Simulation summary

PBEsol predicts that the neutral V_Ti defect (5-fold site) in Ti₃SiO₈ in #8 (periodic cell with 36 atoms) has a net magnetic moment of the simulation cell (spin only) of 2 μB and a largest local magnetic moment (spin contribution) of 1.046 μB. LDA gives the Hf_Zr defect in Zr₄RhCo in #97 (on 1 of 16 sublattice sites) (remark: doubtful: it includes the strain energy of another functional's geometry) an energy of substitution of -0.02 eV. BEEF-vdW predicts that the Hg_Cu defect in rhombohedral LaCuO₃ (on 1 of 8 sublattice sites) has a density of states N(E) averaged over approximately E_F ± 0.4 eV of 0.272 states/eV per atom. HSE06 predicts that the Hf₄AuC₂P (112̄0) surface in #187 (6.6 Å thick layer) has a workfunction of 3.52 eV. r²SCAN predicts that the neutral V_Pd defect (site 1 of 4) in PtPd₉Au₂ in #123 (periodic cell with 24 atoms) has a density of states N(E) averaged over approximately E_F ± 0.4 eV of 1.344 states/eV per atom. PBE0 predicts that Cs₂LiSb in #63 has a median optical transition energy E_med of 4.006 eV. r²SCAN predicts that the (110) surface of Y4AuAl3 in P4/mmm (10.1 Å film) has an E_surf of 1.11 J/m². PET-MAD-S 1.6 (machine-learned potential) gives Ti₄AgAl₅ in #123 (remark: without LO-TO splitting) a highest-frequency Γ mode without LO–TO splitting of 328 cm-1. HSE06 gives HfTiTa₂Ge₂ in #107 a density of states N(E) averaged over approximately E_F ± 0.4 eV of 0.388 states/eV per atom. DD-r2SCANH predicts that In₂GaP₃ in #25 has a calculated largest gap near E_F of 1.742 eV and a calculated ε(lowest unoccupied) − ε(highest occupied) of 1.742 eV. LDA predicts that the neutral v_V defect (next to 2 Al and 6 V) in V₇Al in #65 (periodic cell with 32 atoms) has a density of states N(E) averaged over approximately E_F ± 0.4 eV of 1.284 states/eV per atom. r²SCAN gives TaNb2Mo3 in P2/m an a of 2.817 Å, a cell parameter along the b axis of 4.483 Å, a lattice parameter c of 7.933 Å, a density ρ of 10.85 g cm⁻³, an average distance from each atom to its closest neighbor of 2.757 Å and an avg. distance from Mo to its 8 NNs of 2.789 Å. r²SCAN predicts that the neutral V_Ti defect in ZrTi₂N₃ in #139 (periodic cell with 30 atoms) has an average outward displacement of the defect's nearest neighbors of 0.099 Å and a largest host-atom relaxation distance of 0.167 Å. PBEsol predicts that the TiBi₄ (001) surface in #15 (4.5 Å thick layer) has an E_surf of 0.56 J/m². r²SCAN predicts that PbGe₃STe₃ in #8 (remark: doubtful: it relaxed to a cell whose proportions differ from the given one's by over 8%) has a formation enthalpy of -0.14 eV atom⁻¹. HSE06+D3(BJ) predicts that a 2D slab of Lu₂PbCl₂ in #166 (2 layers thick) has a calculated smallest direct gap of 1.043 eV.